{"formula": "SrCa3Pt", "sg": "Pm-3m", "case": "neutral Sr-site vacancy (V_Sr), 40-site supercell, all Δμ = 0 relative to the elemental phases", "xc": "DFT-HSE06", "remark": "doubtful: it includes the strain energy of another functional's geometry", "energy of formation [eV]": 0.72}
{"formula": "TaAs", "sg": "P6_3/mmc", "case": "(10-10) slab, film 8.7 angstroms in thickness", "xc": "DFT-r2SCAN", "workfunction [eV]": 4.38}
{"formula": "La2PtPd2", "sg": "Immm", "case": "(001) surface, 12.1 Å film", "xc": "DFT-HSE06", "DOS near E_F (about ±0.2 eV) [states/eV per atom]": 0.570}
{"formula": "Y2Pd3AuZn10", "sg": "Cm", "xc": "DFT-PBEsol", "DOS near E_F (about ±0.4 eV) [states/eV per atom]": 0.395}
{"formula": "MgCdHgTe3", "sg": "P-4m2", "case": "neutral Cd vacancy, 24-atom cell, from the pure elements", "xc": "PET-OMat-S (machine-learned potential)", "energy of formation [eV]": 2.45}
{"formula": "NbWS2Se2", "sg": "Cm", "case": "neutral antisite S on the Se sublattice (S_Se) (site 1 of 4), 24-site supercell, all Δμ = 0 relative to the elemental phases", "xc": "DFT (LDA)", "remark": "doubtful: it includes the strain energy of another functional's geometry", "energy of formation [eV]": -0.68}
{"formula": "TiFePt14", "sg": "P4/mmm", "case": "neutral Pt-site vacancy (V_Pt) (site 5 of 5), 32-atom supercell", "xc": "DFT-r2SCAN", "DOS near E_F (about ±0.4 eV) [states/eV per atom]": 0.920, "spin polarisation of the electronic states near the Fermi level [%]": -1.25, "total spin moment per cell [μ_B]": 10.23, "largest atomic spin magnetic moment [μ_B]": 3.601}
{"formula": "Sr2CaMg3", "sg": "P4/mmm", "case": "(1 1 0) slab, film 8.6 angstroms in thickness", "xc": "DFT-r2SCAN", "DOS near E_F (about ±0.2 eV) [states/eV per atom]": 0.944}
{"formula": "Nb4WCr3N4", "sg": "Amm2", "case": "neutral N vacancy (site 3 of 3), 24-atom cell", "xc": "DFT-HSE06", "DOS near E_F (about ±0.4 eV) [states/eV per atom]": 0.309}
{"formula": "Ta3In", "sg": "P4/mmm", "case": "(1 1 0) slab, film 9.6 angstroms in thickness", "xc": "DFT-HSE06", "remark": "doubtful: it includes the strain energy of another functional's geometry", "γ_surf [J/m2]": 2.12}
{"formula": "MgPt9Al2", "sg": "P4/mmm", "case": "neutral Pt-site vacancy (V_Pt) (site 1 of 4), 48-atom supercell", "xc": "HSE12s", "DOS near E_F (about ±0.4 eV) [states/eV per atom]": 0.530}
{"formula": "TiV7", "sg": "R-3m", "case": "Mo-for-Ti substitution (Mo_Ti), 1 of 4 replaced", "xc": "DFT-PBEsol", "energy of substitution [eV]": -0.66}
{"formula": "LaTlI", "case": "sheet", "xc": "mBEEF", "conduction band minimum below the vacuum level [eV]": 3.60}
{"formula": "Rh2Sb", "sg": "Pnma", "case": "(1 0 0) slab, film 8.5 angstroms in thickness", "xc": "N12", "remark": "doubtful: it includes the strain energy of another functional's geometry", "γ_surf [J/m2]": 1.51}
{"formula": "Pd5ZnP", "sg": "P4/mmm", "case": "As-for-P substitution (As_P), 1 of 4 replaced", "xc": "DFT-HSE06", "DOS near E_F (about ±0.4 eV) [states/eV per atom]": 0.275}
{"formula": "Mo3S3Br", "sg": "R-3", "case": "neutral antisite Br on the Mo sublattice (Br_Mo), 28-atom supercell", "xc": "DFT-r2SCAN", "DOS near E_F (about ±0.4 eV) [states/eV per atom]": 0.419}
{"formula": "TiWN", "sg": "I4_1md", "case": "(1 1 0) slab, film 8.9 angstroms in thickness", "xc": "DFT-HSE06", "DOS near E_F (about ±0.2 eV) [states/eV per atom]": 0.525}
{"formula": "Ba2GeSe4", "sg": "P2_1/m", "case": "Fe-for-Ge substitution (Fe_Ge), 1 of 4 replaced", "xc": "DFT-PBEsol", "total spin moment per cell [μ_B]": 4, "largest atomic spin magnetic moment [μ_B]": 2.935}
{"formula": "Co6AlAgCu6", "sg": "Pm", "xc": "DFT-r2SCAN", "remark": "doubtful: it includes the strain energy of another functional's geometry", "excess enthalpy over a mechanical mixture of R3m Co3AgCu3 and R3m Co3AlCu3 [meV per atom]": -24.69}
{"formula": "Cu2Al3", "sg": "P-3m1", "case": "Ni-for-Cu substitution (Ni_Cu), 1 of 12 replaced", "xc": "DFT-HSE06", "DOS near E_F (about ±0.4 eV) [states/eV per atom]": 0.215}
{"formula": "In5AlPSb5", "sg": "P1", "xc": "DFT-HSE06", "computed maximum gap around the Fermi energy [eV]": 0.403, "computed energy of the lowest unoccupied state relative to the highest occupied state [eV]": 0.403}
{"formula": "Sc2CuS", "case": "(110) film, about 10 Å thick (on the ordered crystal's own axes), with Al for the outermost Sc", "xc": "DFT-r2SCAN", "workfunction [eV]": 3.83}
{"formula": "Mg2Pd5Al", "sg": "Pbam", "case": "(1 0 0) slab, film 5.4 angstroms in thickness", "xc": "r2SCAN+SOC", "remark": "doubtful: it includes the strain energy of another functional's geometry", "γ_surf [J/m2]": 1.63}
{"formula": "LiSrBi", "sg": "P4/nmm", "case": "Cd substituting for Li, 1 in 8", "xc": "r2SCAN+SOC", "energy of substitution [eV]": 1.40}
{"formula": "Ca4Pd4As3P", "sg": "Fmm2", "xc": "PET-OMat-S (machine-learned potential)", "average volume per atom [Å^3/atom]": 21.5}
{"formula": "MgCd2Zn2Se5", "sg": "R3m", "xc": "optPBE-vdW", "computed band gap [eV]": 0.82}
{"formula": "Hf3InN", "sg": "Cmcm", "case": "neutral Hf-site vacancy (V_Hf) (15-fold site), 30-atom supercell", "xc": "DFT-HSE06", "DOS near E_F (about ±0.4 eV) [states/eV per atom]": 0.411}
{"formula": "CaRu4Sn6", "sg": "I-42m", "xc": "DFT-PBEsol", "DOS near E_F (about ±0.4 eV) [states/eV per atom]": 0.702, "G_Hill [GPa]": 55.67, "Young's modulus (Voigt–Reuss–Hill average) [GPa]": 145.1, "C11 [GPa]": 192.0, "C12 [GPa]": 83.65, "C13 [GPa]": 90.15}
{"formula": "FeCo2Pt5Ni2", "sg": "P2/m", "xc": "DFT-PBEsol", "unit cell dimension a [Å]": 4.517, "unit-cell edge length b [Å]": 2.672, "c [Å]": 10.84, "crystal density [g cm⁻³]": 16.16, "⟨d_NN⟩ [Å]": 2.596, "β (conventional cell) [degrees]": 95.80}
{"formula": "Cs2LuAgF6", "sg": "Fm-3m", "xc": "SevenNet-0 (machine-learned potential)", "enthalpy of formation [eV per atom]": -2.99}
{"formula": "HfZr2Ti3N6", "sg": "P2/m", "case": "C-for-N substitution (C_N) (next to 4 Ti and 2 Zr), 1 of 12 replaced", "xc": "rev-vdW-DF2", "remark": "doubtful: it includes the strain energy of another functional's geometry", "energy of substitution [eV]": 1.70}
{"formula": "AgBC4P3N", "sg": "R3m", "xc": "DFT-PBEsol", "CBM effective mass [m_e]": 1.86}